First-principles data

formula	symmetry	functional	result
BiLa₆P₂Se₃	C2/m	r²SCAN+rVV10	zz component of the Bi electric-field-gradient tensor in its principal axis system 3.83 ×10²¹ V/m²; EFG asymmetry (Bi) 0.83; unsigned quadrupole coupling constant (QCC) of Bi 39.1 MHz; highest zero-field quadrupole resonance frequency of the Bi nuclei 6.14 MHz; zz component of the P electric-field-gradient tensor in its principal axis system 0.48 ×10²¹ V/m²; EFG asymmetry (P) 0.41
PdY₂Si	Amm2	r²SCAN	interband ε2 averaged over 800–2500 nm 31
RaMn2O3	Immm	r²SCAN+U	zz component of the Ra electric-field-gradient tensor in its principal axis system 18.7 ×10²¹ V/m²; EFG asymmetry (Ra) 0.11; zz component of the Mn electric-field-gradient tensor in its principal axis system 1.01 ×10²¹ V/m²; EFG asymmetry (Mn) 0.03; unsigned quadrupole coupling constant (QCC) of Mn 8.03 MHz; highest zero-field quadrupole resonance frequency of the Mn nuclei 2.41 MHz
NiNa₂KO₂	I4/mmm	r²SCAN	unsigned quadrupole coupling constant (QCC) of Na 6.53 MHz; highest zero-field quadrupole resonance frequency of the Na nuclei 3.29 MHz; zz component of the Ni electric-field-gradient tensor in its principal axis system 17.1 ×10²¹ V/m²; EFG asymmetry (Ni) 0.96; unsigned quadrupole coupling constant (QCC) of Ni 66.9 MHz; highest zero-field quadrupole resonance frequency of the Ni nuclei 38.3 MHz
Eu₂GeI₆	P3̄1m	r²SCAN+rVV10 shifted to the HSE06 gap	ordinary index no at 589 nm (E ⊥ c) 2.18; n (E ∥ c, λ = 589 nm) 2.09
MoEu₂Ba₃O₉	C2/m	r²SCAN	computed band gap Eg 0.09 eV
LaYb₄O₁₀B₃	Cm	r²SCAN	zz component of the La electric-field-gradient tensor in its principal axis system 10.9 ×10²¹ V/m²; EFG asymmetry (La) 0.91; unsigned quadrupole coupling constant (QCC) of La 54.3 MHz; highest zero-field quadrupole resonance frequency of the La nuclei 10.6 MHz
CaNi2GeSi	I4mm	r²SCAN	Si 3p electron count per atom (filled states) 3.3; band center ε_3p − EF of occupied Si states -3.45 eV
olivine FeLiPO₄	-	r²SCAN+U	mean atoms-in-molecules (AIM) basin volume for Li 3.3 Å3; mean atoms-in-molecules (AIM) basin volume for Fe 10.2 Å3; mean atoms-in-molecules (AIM) basin volume for P 2.8 Å3; mean atoms-in-molecules (AIM) basin volume for O 14.5 Å3
RbCO2N5	Cc	r²SCAN	Rb 4p electron count per atom (filled states) 6.0; occupied Rb 4p band center relative to the valence band maximum -7.90 eV; C 2p electron count per atom (filled states) 2.1; occupied C 2p band center relative to the valence band maximum -4.42 eV; O 2p electron count per atom (filled states) 4.4; occupied O 2p band center relative to the valence band maximum -2.81 eV
PtNi₄	Imma	r²SCAN	Fermi-level DOS including spin-orbit effects 1.14 per eV per atom; cohesive energy with SOC 4.68 eV per atom
CaZrSb2	R-3m	r²SCAN+rVV10	unsigned quadrupole coupling constant (QCC) of Zr 11.6 MHz; highest zero-field quadrupole resonance frequency of the Zr nuclei 3.49 MHz; zz component of the Sb electric-field-gradient tensor in its principal axis system -3.42 ×10²¹ V/m²; EFG asymmetry (Sb) 0.00; unsigned quadrupole coupling constant (QCC) of Sb 44.9 MHz; highest zero-field quadrupole resonance frequency of the Sb nuclei 13.5 MHz